Simulation summary

Within HSE06 hybrid DFT, Y₂Mn₂FeCoGe₄ (C222, No. 21) is found to have a D(E) averaged from about 0.4 eV below to about 0.4 eV above E_F of 0.254 states/eV per atom, a spin polarization near E_F of -31.83 %, a maximum local spin moment of 4.039 μB and a mixing enthalpy with respect to I4̄m2 YMnFeGe₂ and I4̄m2 YMnCoGe₂ of 0.620 meV per atom. Within r2SCAN meta-GGA, Hf2ZrS6 (Cm) is found to have an average high-frequency dielectric constant of 8.665 and a direction-averaged n(0) of 2.944. W₄C₃ (Cmmm, No. 65) (on the lattice of V4C3) was studied in r2SCAN meta-GGA, where its λ_e-ph equals 0.725 and its mean free path of electrons at room temperature equals 4.581 nm. Within r2SCAN meta-GGA, Mn₂N (P6₃/mmc, No. 194) (+3.6% biaxial strain in the (0001) plane) is found to have a minimum optical phonon frequency ω_min at the Γ point (imaginary modes negative) of 165.6 cm⁻¹.